PBEsol on r2SCAN geometries gives glide on (111) with slip vector 1/6[11-2] in SiC (F-43m) (in the glide set, under 2% compressive biaxial strain in the plane) (remark: not checked against measurements) a unstable stacking fault energy (relaxed only along the normal) of 3181 mJ/m² and a fault energy after the whole slip (relaxed only along the normal) of -23.5 mJ/m². r²SCAN gives slip by 1/6[11-2] on (111) in CdTe (F-43m) (in the glide set, with 10×10²⁰ free holes per cm³) (remark: not checked against measurements) a unstable stacking fault energy (relaxed only along the normal) of 424 mJ/m², a fraction of the slip at the energy's maximum (relaxed only along the normal) of 0.5, a greatest restoring stress (relaxed only along the normal) of 5.64 GPa and a fault energy after the whole slip (relaxed only along the normal) of 10.0 mJ/m². LDA on r2SCAN geometries gives glide on (111) with slip vector 1/6[11-2] in aluminum antimonide (AlSb) (F-43m) (in the glide set, under 3% tensile strain along the plane's normal, counting the work against that constant stress) (remark: not checked against measurements) a unstable stacking fault energy (relaxed only along the normal) of 1035 mJ/m² and a fault energy after the whole slip (relaxed only along the normal) of 20.8 mJ/m². LDA on r2SCAN geometries predicts that slip along [010] on the (101) plane of titanium silicide (TiSi2) (Fddd) (between atomic planes 1.04 Å apart, axes b < a < c) (remark: not checked against measurements) has a unstable stacking fault energy (relaxed only along the normal) of 2992 mJ/m². PBEsol on r2SCAN geometries predicts that glide on (111) with slip vector 1/2[1-10] in zinc telluride (ZnTe) (F-43m) (in the shuffle set, with 10×10²⁰ free holes per cm³) (remark: not checked against measurements) has a unstable stacking fault energy (also relaxed sideways) of 619 mJ/m². LDA on r2SCAN geometries gives glide on (111) with slip vector 1/6[11-2] in aluminum arsenide (AlAs) (F-43m) (in the glide set, with 2×10²⁰ free holes per cm³) (remark: not checked against measurements) a unstable stacking fault energy (relaxed only along the normal) of 1238 mJ/m² and a fault energy after the whole slip (relaxed only along the normal) of 18.0 mJ/m². PBEsol on r2SCAN geometries predicts that glide on (111) with slip vector 1/6[-1-12] in titanium carbide (TiC) (Fm-3m) (remark: not checked against measurements; the energy rises all the way to the end) has a unstable stacking fault energy (relaxed only along the normal) of 2936 mJ/m². RPBE on r2SCAN geometries predicts that glide on (111) with slip vector 1/2[1-10] in nickel silicide (NiSi2) (Fm-3m) (between atomic planes 1.52 Å apart, under 2% compressive biaxial strain in the plane) (remark: not checked against measurements; the true top may lie between two points) has a unstable stacking fault energy (also relaxed sideways) of 638 mJ/m². HSE06 on r2SCAN geometries predicts that glide on (111) with slip vector 1/2[1-10] in calcium fluoride (CaF2) (Fm-3m) (between atomic planes 1.57 Å apart) (remark: not checked against measurements) has a unstable stacking fault energy (relaxed only along the normal) of 796 mJ/m². PBEsol on r2SCAN geometries predicts that glide on (111) with slip vector 1/6[11-2] in BN (F-43m) (in the glide set) (remark: not checked against measurements) has a unstable stacking fault energy (relaxed only along the normal) of 3597 mJ/m² and a fault energy after the whole slip (relaxed only along the normal) of 178 mJ/m². r²SCAN gives glide on (0001) with slip vector 1/3[2-1-10] in Re (P63/mmc) (remark: not checked against measurements) a unstable stacking fault energy (relaxed only along the normal) of 1575 mJ/m², a fraction of the slip at the energy's maximum (relaxed only along the normal) of 0.5 and a greatest restoring stress (relaxed only along the normal) of 17.48 GPa. r²SCAN predicts that slip by 1/2[1-11] on (110) in V (Im-3m) (under 2% tensile biaxial strain in the plane) (remark: not checked against measurements) has a unstable stacking fault energy (relaxed only along the normal) of 779 mJ/m², a fraction of the slip at the energy's maximum (relaxed only along the normal) of 0.5 and a greatest restoring stress (relaxed only along the normal) of 9.36 GPa. r²SCAN gives glide on (111) with slip vector 1/2[1-10] in Cu (Fm-3m) (remark: not checked against measurements) a unstable stacking fault energy (relaxed only along the normal) of 566 mJ/m², a fraction of the slip at the energy's maximum (relaxed only along the normal) of 0.5 and a greatest restoring stress (relaxed only along the normal) of 7.12 GPa. PBEsol on r2SCAN geometries predicts that glide on (10-10) with slip vector 1/3[-12-10] in aluminum nitride (AlN) (P63mc) (between atomic planes 1.75 Å apart, under 3% compressive strain along the plane's normal, counting the work against that constant stress) (remark: not checked against measurements) has a unstable stacking fault energy (relaxed only along the normal) of 2710 mJ/m². PBEsol on r2SCAN geometries predicts that glide on (111) with slip vector 1/2[1-10] in BAs (F-43m) (in the shuffle set, with 2×10²⁰ free electrons per cm³) (remark: not checked against measurements) has a unstable stacking fault energy (relaxed only along the normal) of 2842 mJ/m². r²SCAN gives glide on (111) with slip vector 1/6[11-2] in intermetallic TiAl (P4/mmm) (under 3% tensile strain along the plane's normal, counting the work against that constant stress) (remark: not checked against measurements; a lower, probably false magnetic state was set aside) a unstable stacking fault energy (relaxed only along the normal) of 296 mJ/m², a fraction of the slip at the energy's maximum (relaxed only along the normal) of 0.68 and a fault energy after the whole slip (relaxed only along the normal) of 211 mJ/m². RPBE on r2SCAN geometries predicts that glide on (111) with slip vector 1/2[1-10] in cobalt silicide (CoSi2) (Fm-3m) (between atomic planes 1.49 Å apart, under 2% compressive biaxial strain in the plane) (remark: not checked against measurements) has a unstable stacking fault energy (relaxed only along the normal) of 1907 mJ/m². HSE06 on r2SCAN geometries gives slip along [001] on the (110) plane of GeO2 (P42/mnm) (between atomic planes 0.70 Å apart) (remark: not checked against measurements) a unstable stacking fault energy (relaxed only along the normal) of 2102 mJ/m². HSE06 on r2SCAN geometries predicts that glide on (111) with slip vector 1/2[1-10] in zinc selenide (ZnSe) (F-43m) (in the glide set) (remark: not checked against measurements) has a unstable stacking fault energy (relaxed only along the normal) of 2488 mJ/m². r²SCAN predicts that slip by 1/3[-12-10] on (10-10) in Ru (P63/mmc) (under 3% compressive strain along the plane's normal, counting the work against that constant stress) (remark: not checked against measurements) has a unstable stacking fault energy (also relaxed sideways) of 1504 mJ/m² and a fraction of the slip at the energy's maximum (also relaxed sideways) of 0.64. r²SCAN gives glide on (10-10) with slip vector 1/3[-12-10] in zinc oxide (ZnO) (P63mc) (between atomic planes 0.93 Å apart, between its closer planes) (remark: not checked against measurements) a unstable stacking fault energy (also relaxed sideways) of 1534 mJ/m² and a fraction of the slip at the energy's maximum (also relaxed sideways) of 0.5. PBEsol on r2SCAN geometries gives slip along [001] on the (110) plane of intermetallic CoAl (Pm-3m) (under 3% compressive strain along the plane's normal, counting the work against that constant stress) (remark: not checked against measurements) a unstable stacking fault energy (relaxed only along the normal) of 2417 mJ/m². PBEsol on r2SCAN geometries predicts that glide on (111) with slip vector 1/2[1-10] in beryllium selenide (BeSe) (F-43m) (in the glide set) (remark: not checked against measurements) has a unstable stacking fault energy (also relaxed sideways) of 1058 mJ/m². LDA on r2SCAN geometries predicts that glide on (0001) with slip vector 1/3[11-20] in titanium boride (TiB2) (P6/mmm) (between atomic planes 1.61 Å apart) (remark: not checked against measurements) has a unstable stacking fault energy (relaxed only along the normal) of 4128 mJ/m². LDA on r2SCAN geometries predicts that glide on (0001) with slip vector 1/3[2-1-10] in indium nitride (InN) (P63mc) (in the shuffle set) (remark: not checked against measurements) has a unstable stacking fault energy (relaxed only along the normal) of 1480 mJ/m². LDA on r2SCAN geometries predicts that slip along [001] on the (010) plane of intermetallic Ag3Sn (Pmmn) (between atomic planes 2.40 Å apart, axes b < c < a) (remark: not checked against measurements) has a unstable stacking fault energy (relaxed only along the normal) of 595 mJ/m². r²SCAN predicts that slip along [010] on the (001) plane of platinum germanide (PtGe) (Pnma) (between atomic planes 1.07 Å apart, axes b < a < c) (remark: not checked against measurements) has a unstable stacking fault energy (relaxed only along the normal) of 1362 mJ/m², a fraction of the slip at the energy's maximum (relaxed only along the normal) of 0.5 and a greatest restoring stress (relaxed only along the normal) of 13.72 GPa. HSE06 on r2SCAN geometries gives glide on (111) with slip vector 1/2[1-10] in C (Fd-3m) (in the shuffle set, with 10×10²⁰ free electrons per cm³) (remark: not checked against measurements; an electronic state is unsure) a unstable stacking fault energy (also relaxed sideways) of 8526 mJ/m². r²SCAN predicts that slip along [001] on the (110) plane of intermetallic IrAl (Pm-3m) (under 2% tensile biaxial strain in the plane) (remark: not checked against measurements) has a unstable stacking fault energy (relaxed only along the normal) of 2004 mJ/m², a fraction of the slip at the energy's maximum (relaxed only along the normal) of 0.5 and a greatest restoring stress (relaxed only along the normal) of 20.77 GPa. LDA on r2SCAN geometries predicts that glide on (01-11) with slip vector 1/3[2-1-10] in molybdenum phosphide (MoP) (P-6m2) (remark: not checked against measurements) has a unstable stacking fault energy (relaxed only along the normal) of 2189 mJ/m². LDA on r2SCAN geometries gives glide on (10-10) with slip vector 1/3[-12-10] in zinc sulfide (ZnS) (P63mc) (between atomic planes 1.10 Å apart, between its closer planes) (remark: not checked against measurements) a unstable stacking fault energy (relaxed only along the normal) of 1354 mJ/m². RPBE on r2SCAN geometries predicts that slip by [100] on (010) in Sn (I41/amd) (remark: not checked against measurements) has a unstable stacking fault energy (relaxed only along the normal) of 223 mJ/m².